Simulation summary

At the DFT-r2SCAN level, triclinic Ca3WInAs5 (P-1) shows a density of 4.97 g cm⁻³, an E$_{hull}$ (compound itself excluded from the hull) of 177 meV/atom and a cohesive energy per atom of 3.80 eV/atom.
According to r2SCAN+U, Mn2InWO6 (P1) has a calculated band gap of 1.56 eV.
According to DFT-r2SCAN, Nb6Mn6BeSi3As2 (P3) has a lowest energy among non-FM spin configurations, referenced to FM of -35 meV per magnetic atom.
At the DFT-r2SCAN level, a (110) slab of AlPd$_{2}$Mn$_{2}$ (I4/mmm, no. 139) shows an electron work function of 4.56 eV.
According to DFT-r2SCAN, SnTa (P$\bar{3}$m1, no. 164) has a density of 9.36 g cm⁻³, an E$_{hull}$ (compound itself excluded from the hull) of 90 meV/atom, a cohesive energy per atom of 5.57 eV/atom and a density of states at the Fermi level of 0.62 per eV per atom.
At the r2SCAN+U level, LuMnO$_{5}$B (P$\bar{1}$, no. 2) shows a calculated band gap of 2.60 eV.
At the r2SCAN+rVV10 level, Hf2PNS (R-3m) shows a net spin moment of 0.00 Bohr magnetons per atom.
According to DFT-r2SCAN, Ca$_{2}$NaSe (P4/nmm, no. 129) has a bulk modulus of 21 GPa.
According to DFT-r2SCAN, ZrZn$_{2}$GeN$_{4}$ (P2$_{1}$/c, no. 14) has a mean atomic volume of 12.8 Å³ per atom.
According to r2SCAN+U, Fe$_{9}$Mn$_{3}$O$_{16}$ (Cm, no. 8) has a largest local moment of 3.99 Bohr magnetons, a saturation magnetization of 0.79 T and a lowest energy among non-FM spin configurations, referenced to FM of -154 meV per magnetic atom.
According to DFT-PBEsol, Rh$_{4}$FeLa$_{2}$B$_{4}$ (Fmmm, no. 69) has a calculated band gap of 0.00 eV.
According to r2SCANh, ZnTiN2 (P3m1) has an enthalpy of formation of -1.05 eV/atom.